First-principles data

With r2SCAN+rVV10, we obtain for C₁₂H₈CdI₂N₄O (space group P2₁) an energy separation between the two highest valence bands of 0.00 eV.